Computed values

InGaZnO4 in the amorphous state, O atom (bonded to 1 In, 2 Ga and 1 Zn; 2.44 Å from the defect) at interstitial H (charge -1; as a hydroxyl; nearest metals Ga at 2.3 Å, Ga at 2.4 Å, Zn at 2.4 Å, In at 2.6 Å and Zn at 2.7 Å)
functional: LAK on r2SCAN geometries
remark: such values missed their lab check; a learned potential made the glass; it may ionize in a larger cell; metals trap two of the electrons, and in HSE06 such forms are almost never as stable as charge +1; includes a lasting rearrangement of the glass
C_Q (e²qQ/h) of ¹⁷O: -1.80 MHz